DFT results

* Zr4In2AlGa in Cmmm, 1 + 1 superlattice: DFT (r2SCAN) mean interatomic distance between gallium and its 12 nearest neighbouring atoms 3.072 Å